First-principles data

[r2SCAN+rVV10] InY₃Te [No. 11]: reflectance (450 nm) = 40 %, reflectance (550 nm) = 40 %, reflectance (633 nm) = 45 %, reflectance (650 nm) = 45 %
[r²SCAN] Zn₂RhMg₈ [No. 12]: field gradient Vzz (Rh) = -2.28 ×10²¹ V/m², field gradient's asymmetry (Rh) = 0.08, field gradient Vzz (Zn) = 2.62 ×10²¹ V/m², field gradient's asymmetry (Zn) = 0.52, quadrupole coupling size (Zn) = 7.73 MHz, highest NQR line (Zn) = 2.21 MHz